Computed values

According to r2SCAN, Rh12Sb7Y2 (#147) has an average atomic basin volume of yttrium from Bader analysis of 15.9 Å³, an average atomic basin volume of rhodium from Bader analysis of 18.4 Å³ and an average atomic basin volume of antimony from Bader analysis of 18.5 Å³. According to r2SCAN+rVV10, Ag2Cl2CuF (#36) has an average electron effective mass of 0.85 m0. According to r2SCAN, BiCaO3 (#62) has a minimum Bi–O interatomic distance of 2.07 Å and a minimum Ca–O interatomic distance of 2.29 Å. At the r2SCAN level, Cr4MnAl (P4/mmm) shows a magnetic moment per atom of 0.66 μB/atom. At the r2SCAN level, CoGaIrV (#216) shows a bulk elastic modulus of 230 GPa. According to r2SCAN+rVV10 shifted to the HSE06 gap, BaMnSrTe3 (#63) has a long-wavelength index of refraction of 2.48, a high-frequency dielectric constant of 6.13, an optical constant n at 589 nm of 2.73, a long-wavelength Δn of 0.039, a double refraction for 589 nm light of 0.074 and an energy at which direct absorption first reaches 1 per micrometre of 2.61 eV. At the r2SCAN level, Ca2Pt4Ge3As (P-4m2) shows a calculated density of 10.1 g/cc. According to r2SCAN shifted to the HSE06 gap, Cs4F12GaNa2Sc (#166) has an energy at which direct absorption first reaches 1 per micrometre of 9.11 eV, a calculated energy difference ΔE (absorption onset minus band gap) of 0.19 eV, an energy at which direct absorption first reaches 10 per micrometre of 9.36 eV, an α_direct at λ = 589 nm of 0.00 per μm and a photovoltaic efficiency limit of a 0.5 μm film from direct optical transitions of 0.0 %. At the r2SCAN level, Ga5Pt3Zr2 (#36) shows an electronic DOS at the Fermi energy of 0.38 per eV per atom. At the r2SCAN level, Al16Ir7Nb6 (#225) shows a total DOS at the Fermi energy calculated with SOC of 0.37 per eV per atom and a spin-orbit-corrected cohesive energy E_coh of 5.64 eV/atom. According to r2SCAN+rVV10, Sb4Y2Zn (#115) has a total DOS at the Fermi energy calculated with SOC of 0.31 per eV per atom. According to r2SCAN+U, Fe2GeO5 (Cmcm) has an average atomic basin volume of iron from Bader analysis of 8.1 Å³, an average atomic basin volume of germanium from Bader analysis of 6.3 Å³ and an average atomic basin volume of oxygen from Bader analysis of 13.2 Å³. According to r2SCAN, Ni2Sn2Sb (P21/m) has a volume-specific absorption cross-section σ_abs/V of a small sphere in H₂O (400–700 nm) of 13 μm²/μm³ and a volume-specific absorption cross-section σ_abs/V of a small sphere in H₂O (700–1350 nm) of 3.7 μm²/μm³. At the r2SCAN+rVV10 level, C18H15FO (#7) shows a density of states effective mass for electrons of 17 m0, a conduction band effective density of states N_c at 300 K of 1.7e+21 per cm³, a gap to the next-higher conduction band of 0.00 eV, a m_h of 4.9 m0, an effective hole mass for density of states calculations of 3.9 m0 and an effective density of states in the valence band at 300 K of 1.9e+20 per cm³. According to HSE06, Sc2FeGe2 (C2/m) has a calculated E_g of 0.00 eV. According to r2SCAN, Y10Ga3Sb3 (P-62m) has a magnetic moment per atom of 0.06 μB/atom. According to r2SCAN+U+rVV10, C7H9CoNO7 (#2) has an average electron effective mass of 11.00 m0. At the r2SCAN+U level, ZnMnSiO4 (Cmcm) shows a m_h* along a of 0.87 m0, a hole effective mass along [001] of 2.9 m0 and a m*_h,b of 39 m0. According to r2SCAN, Cr4PtRu (#216) has a calculated E_g of 0.00 eV. According to r2SCAN, InO6RuSb (#102) has an elastic constant C11 of 264 GPa, an elastic constant C12 of 186 GPa, an elastic constant C13 of 157 GPa, an elastic constant C33 of 446 GPa, an elastic constant C44 of 99.1 GPa and an elastic constant C66 of 200 GPa. According to r2SCAN, Sr2Zn7 (R-3m) has an average atomic basin volume of strontium from Bader analysis of 19.2 Å³ and an average atomic basin volume of zinc from Bader analysis of 19.6 Å³. According to r2SCAN+U, KCeVWO6 (Cm) has an E above hull of 46 meV per atom and a calculated density of 6.86 g/cc. According to r2SCAN+rVV10, Mn2VSe3 (P21/m) has an atomic volume of 21.4 Å³/atom. At the r2SCAN level, AcInO2Se (P21/m) shows an electron occupation of the 5s subshell per indium atom of 0.7, a centre of gravity of the occupied In 5s states with respect to the top of the valence band of -5.20 eV, an electron occupation of the 5p subshell per indium atom of 0.9, a centre of gravity of the occupied In 5p states with respect to the top of the valence band of -3.43 eV, an electron occupation of the 6d subshell per actinium atom of 1.2 and a centre of gravity of the occupied Ac 6d states with respect to the top of the valence band of -2.69 eV.